First-principles data

At the r²SCAN+rVV10 with HSE06 band edges level, CsCl-type NdZn (110)/hexagonal GaN (11-20) (remark: this method failed a lab check: a barrier's change between two metals on one substrate; 4f levels left out) shows an electron Schottky barrier of 1.07 eV and a hole Schottky barrier of 2.13 eV.
At the DFT-r2SCAN level, the (20-21) surface of hexagonal Y-Ni-Ir-Al compound Y3Ni2IrAl3 in P-62m (no spin) shows a surface energy σ of 1.45 J m⁻².
According to r²SCAN+rVV10 with HSE06 band edges, rock-salt NaI (100) deposited on orthorhombic Rb2ZnCl4 (001) has a band offset VBM(film) − VBM(substrate) of 1.65 eV and a band offset CBM(film) − CBM(substrate) of 0.157 eV.
At the r²SCAN+rVV10 with HSE06 band edges level, Ru (0001) deposited on ScPO4 (100) (zircon structure) shows an electron Schottky barrier of 2.40 eV.
According to r²SCAN+rVV10, bcc Cs (110) grown on rhombohedral B (11-20), coincidence cell 3 (remark: this method failed a lab check: work of separation) has an interfacial work of separation of 1.07 J m⁻².
At the r²SCAN+rVV10 with HSE06 band edges level, monolayer WSe2 on Ru(11-20) (remark: this method failed a lab check: a barrier's change between two contacts, against spectra) shows an electron Schottky barrier of 0.873 eV and a hole Schottky barrier of 0.877 eV.
At the r²SCAN+rVV10 level, hcp Os (0001) grown on TiSi2 (010) [Fddd], coincidence cell 3 shows an interfacial work of separation of 4.98 J m⁻², a minimum interfacial distance of 2.35 angstrom and a CPD of 0.807 eV.
At the DFT-r2SCAN level, Y3CuGeS7 in P63 shows a misfit strain ε on the GaAs(111) substrate (optimal simple match with symmetry preserved) of 18.6 %.